Calculated properties

- orthorhombic AuGaSSe in I212121: SevenNet-0 (machine-learned potential) (remark: doubtful: it relaxed to a cell whose proportions differ from the given one's by over 8%) lowest q = 0 optical phonon frequency ν_opt (minus sign if imaginary) 31.37 cm⁻¹